Calculated properties

| Crystal | Space group | Functional | r2SCAN+SOC band gap [eV] | measured |
|---|---|---|---|---|
| triclinic C<sub>10</sub>H<sub>8</sub>O<sub>4</sub> | P-1 | r2SCAN with spin–orbit coupling | 2.53 | - |
| tetragonal Hf1 O3 Sr1 | P4mm | r2SCAN with spin–orbit coupling | 4.29 | Hf1 O3 Sr1 (cubic perovskite, Pm-3m): band gap = 6.1 eV |
| rhombohedral ordered AgI<sub>0.8</sub>Cl<sub>0.2</sub> | R3m | r2SCAN with spin–orbit coupling | 1.28 | - |
| orthorhombic Br3 Cd1 Cl1 Cs2 | Immm | r2SCAN with spin–orbit coupling | 3.13 | - |
| RuS3Cl8 | P-1 | r2SCAN with spin–orbit coupling | 2.16 | - |
| rhombohedral As1 In1 Se1 Zn1 | R3m | r2SCAN with spin–orbit coupling | 0.54 | - |
| RbKMg2H6 | P4/mmm | r2SCAN with spin–orbit coupling | 3.03 | - |
| C21H15NS | P-1 | r2SCAN with spin–orbit coupling | 2.26 | - |